Computed values

rev-vdW-DF2 predicts that the reaction SiF* → F* + Si* on Ni/Si-terminated NiSi(010) (axes b < a < c) has a F-Si separation at the saddle point for the dissociating bond of 1.75 Å, a magnitude of the imaginary frequency at the transition state in the rigid-slab approximation of 129 cm⁻¹, a q_Bader(ads) at the TS of -0.08 e and a zero-point energy correction to the forward activation energy of -0.02 eV. rev-vdW-DF2 gives the reaction SiF* + H* → HF* + Si* on Si-terminated C54-TiSi2(111) (remark: a lower path, on which other bonds change too, may exist) a F-Si separation at the saddle point for the dissociating bond of 2.01 Å, a F···H distance in the TS geometry (bond making) of 1.14 Å, a magnitude of the imaginary frequency at the transition state in the rigid-slab approximation of 653 cm⁻¹, a q_Bader(ads) at the TS of -0.08 e and a zero-point energy correction to the forward activation energy of -0.09 eV.